Calculated properties

compound; symmetry; system; theory; remark; result
tetragonal Ni₅Cu₂Ga; I4/mmm; V_Ga⁰ center, cell size N_atoms = 32; r2SCAN; -; "average DOS within approximately ±0.4 eV of the Fermi level 0.821 states/eV per atom; spin polarization near E_F -48.46 %; net magnetic moment of the simulation cell (spin only) 7.869 Bohr magnetons; maximum atom-resolved spin moment 0.597 Bohr magnetons"
tetragonal TiCoPtAl; I4̄m2; -; HSE06; -; average DOS within approximately ±0.4 eV of the Fermi level 0.124 states/eV per atom
trigonal Ag₅Pb₂O₆; P3̄1m; As_Pb center, 25% As substitution; r²SCAN+rVV10; -; average DOS within approximately ±0.4 eV of the Fermi level 0.061 states/eV per atom
tetragonal Mg₄Sc₅Ni; P4/mmm; -; WC; -; average DOS within approximately ±0.4 eV of the Fermi level 1.032 states/eV per atom
monoclinic TaMo₂RuGe₈; Pm; Bᵢ⁰ center, cell size N_atoms = 24; r²SCAN+rVV10; -; average DOS within approximately ±0.4 eV of the Fermi level 0.274 states/eV per atom
trigonal Nb₃V₂CN₄; P3m1; Ta_Nb center (site 1 of 3), 1/12 substitution; r²SCAN+SOC; -; average DOS within approximately ±0.4 eV of the Fermi level 0.379 states/eV per atom
monoclinic Sn₅Ge₇; Cm; Tl_Sn center (site 2 of 5), 1/10 substitution; HSE06; -; average DOS within approximately ±0.4 eV of the Fermi level 0.133 states/eV per atom
tetragonal TaPd₉Sb₂; P4/mmm; -; PBEsol; -; average DOS within approximately ±0.4 eV of the Fermi level 0.538 states/eV per atom
SrIr; Pnma; -; LAK; -; average DOS within approximately ±0.4 eV of the Fermi level 0.496 states/eV per atom
monoclinic La₃Rh₂Pt₇; C2/m; Xeᵢ⁰ center, cell size N_atoms = 36; HSE06; -; average DOS within approximately ±0.4 eV of the Fermi level 0.493 states/eV per atom
rutile-type iridium oxide; -; Na_Ir center, 1/8 substitution; vdW-DF2; -; average DOS within approximately ±0.4 eV of the Fermi level 0.528 states/eV per atom
hexagonal Y₂RhGa₃; P6₃/mmc; -; vdW-DF-C09; -; average DOS within approximately ±0.4 eV of the Fermi level 0.633 states/eV per atom
Cu6MoO8; Pm-3; P substituting for O, 1 in 16; PBEsol; -; "average DOS within approximately ±0.4 eV of the Fermi level 0.560 states/eV per atom; spin polarization near E_F -4.11 %; net magnetic moment of the simulation cell (spin only) 2.137 Bohr magnetons; maximum atom-resolved spin moment 0.254 Bohr magnetons"
cubic Ba₄Cu₃O₆Se; Im3̄m; Oᵢ⁰ center, cell size N_atoms = 28; HISS+SOC; -; average DOS within approximately ±0.4 eV of the Fermi level 0.123 states/eV per atom
monoclinic Ca₆O₅F; C2/m; Se_O center (site 3 of 3), 1/15 substitution; r2SCAN; -; average DOS within approximately ±0.4 eV of the Fermi level 0.206 states/eV per atom
orthorhombic HfW₂MoSi₇As; Cmmm; far configuration; PBEsol; -; average DOS within approximately ±0.4 eV of the Fermi level 0.279 states/eV per atom
tetragonal Ca₂Pd₄AgSb₃; P4̄m2; In_Pd center (site 1 of 3), 12.5% In substitution; r2SCAN; -; average DOS within approximately ±0.4 eV of the Fermi level 0.396 states/eV per atom
Mg7Zn; P3m1; neutral Mg vacancy (site 3 of 3), 72-atom cell; PBEsol; -; average DOS within approximately ±0.4 eV of the Fermi level 0.369 states/eV per atom
cubic MgCu₄Bi; F4̄3m; Pt_Cu center, 1/16 substitution; PBEsol; -; average DOS within approximately ±0.4 eV of the Fermi level 0.332 states/eV per atom
Sc6FeTe2; P-62m; -; r2SCAN; -; average DOS within approximately ±0.4 eV of the Fermi level 0.940 states/eV per atom
tetragonal Sr₂Cu₃Ga₄Ge; P4̄m2; -; r²SCAN+SOC; -; average DOS within approximately ±0.4 eV of the Fermi level 0.380 states/eV per atom
tetragonal TiV₂Cr; P4/mmm; Hᵢ⁰ center, cell size N_atoms = 32; HSE06; -; average DOS within approximately ±0.4 eV of the Fermi level 0.945 states/eV per atom
Sn6Ge5Si; P3m1; Ga substituting for Sn (site 4 of 6), 1 in 24; r²SCAN+D3(BJ); doubtful: the average over energy may be far from the value at the Fermi level itself, and can even change the other way; average DOS within approximately ±0.4 eV of the Fermi level 0.119 states/eV per atom
Sc3Ir2NiSn3; P31m; neutral Sn-on-Ir antisite, 27-atom cell; AM05; -; average DOS within approximately ±0.4 eV of the Fermi level 0.380 states/eV per atom